Calculated properties

Crystal & Symmetry & Case & Functional & Remark & Result \\
\hline
rhombohedral CaAl2HfO6 & R32, #155 & - & PBEsol & - & hole conductivity effective mass (directional harmonic mean) 0.909 m0 \\
trigonal CdZnS2 & P3m1, #156 & (10-10) biaxial strain, ε∥ = +3%, ε⊥ = 0 & PBEsol & - & hole conductivity effective mass (directional harmonic mean) 0.400 m0; average of the two in-plane principal stresses (tension taken as positive) 4.181 GPa \\
kyawthuite (bismuth antimonate) & - & - & PBEsol+D3(BJ) & doubtful & hole conductivity effective mass (directional harmonic mean) 2.093 m0 \\
germanium(II) telluride & - & 2D slab & PBEsol & - & hole conductivity effective mass (directional harmonic mean) 0.073 m0 \\
trigonal ScGeBi3Te7 & P3m1, #156 & - & r2SCAN+rVV10 & - & hole conductivity effective mass (directional harmonic mean) 0.285 m0 \\
orthorhombic Ba2SrTi3O9 & Cmmm, #65 & (001) biaxial strain, ε∥ = +2%, ε⊥ = 0 & PBEsol & doubtful & hole conductivity effective mass (directional harmonic mean) 1.181 m0 \\
Cd3ZnS4 & P3m1 & - & PBE & - & hole conductivity effective mass (directional harmonic mean) 0.351 m0 \\
monoclinic K2BiSbTe4 & C2/m, #12 & - & PBEsol & doubtful & hole conductivity effective mass (directional harmonic mean) 0.802 m0 \\
tetragonal LuAgS2 & I41/amd, #141 & ε_biax = +1.6% in the (100) plane & PBEsol & - & hole conductivity effective mass (directional harmonic mean) 0.526 m0; ΔE vs. the undeformed cell -0.763 meV per atom; average of the two in-plane principal stresses (tension taken as positive) 1.330 GPa \\
Ge4SSeTe2 & - & 2D slab, +3% in-plane biaxial strain & PBE & - & hole conductivity effective mass (directional harmonic mean) 0.340 m0 \\
Sc5Al2N7 & C2/m & - & PBE & - & hole conductivity effective mass (directional harmonic mean) 0.403 m0 \\
monoclinic ZrTi3O8 & Cm, #8 & - & PBEsol & doubtful & hole conductivity effective mass (directional harmonic mean) 4.445 m0 \\
rhombohedral ScAlN2 & R-3m, #166 & ε_biax = -1% in the (10-10) plane & PBEsol & - & hole conductivity effective mass (directional harmonic mean) 0.483 m0; ΔE vs. the undeformed cell 3.385 meV per atom; average of the two in-plane principal stresses (tension taken as positive) -5.419 GPa \\
HfPtS4 & P2/m & +1.6% biaxial strain in the (001) plane, other dimensions held & GLLB-SC & - & hole conductivity effective mass (directional harmonic mean) 0.597 m0 \\
InGa3Se3S & P3m1 & - & PBE+D3 & - & hole conductivity effective mass (directional harmonic mean) 0.242 m0 \\
ScBN2 & P3m1 & - & PBEsol & - & hole conductivity effective mass (directional harmonic mean) 0.970 m0 \\
cubic caesium tin bromide & Pm-3m, #221 & ε_biax = +1% in the (110) plane & optB86b-vdW & - & hole conductivity effective mass (directional harmonic mean) 0.064 m0 \\
orthorhombic SrMgHfZrO6 & Pmm2, #25 & - & PBE & doubtful & hole conductivity effective mass (directional harmonic mean) 1.876 m0 \\
hexagonal K6MgTe4 & P63mc, #186 & - & PBE & - & hole conductivity effective mass (directional harmonic mean) 0.853 m0 \\
InAl2Sb2As & P3m1 & at 6 GPa & LDA & - & hole conductivity effective mass (directional harmonic mean) 0.161 m0 \\
tetragonal scandium orthotantalate & P-4m2, #115 & - & PW91 & - & hole conductivity effective mass (directional harmonic mean) 1.311 m0 \\
rhombohedral ZnHfO3 & R3c, #161 & - & PBEsol & - & hole conductivity effective mass (directional harmonic mean) 2.702 m0; Voigt–Reuss–Hill shear modulus 79.30 GPa; Young's modulus (Voigt–Reuss–Hill average) 208.7 GPa; single-crystal elastic constant C11 314.9 GPa; single-crystal elastic constant C12 154.6 GPa \\
GaIn4P4As & R3m & - & r2SCAN & - & hole conductivity effective mass (directional harmonic mean) 0.166 m0 \\
paraelectric caesium dihydrogen phosphate & - & - & revPBE+D3(BJ) & doubtful & hole conductivity effective mass (directional harmonic mean) 5.774 m0 \\